Calculated properties

When Rb2ZnGeSe4 (I-42m) is calculated with DFT-PBEsol, the heat of formation is -0.8 eV atom⁻¹. When Ta₃CN₂ (Amm2) is calculated with RPA@r2SCAN, the heat of formation is -1.0 eV atom⁻¹.